DFT results

Ni3Sn2Sb2 (C2/m) by DFT (PBE) → density of states within about 0.2 eV of the Fermi level 0.423 states/eV per atom
Ba2TiNbO6 (P4/mmm), on the lattice of Pb2TiNbO6 by MS2 → density of states within about 0.2 eV of the Fermi level 0.198 states/eV per atom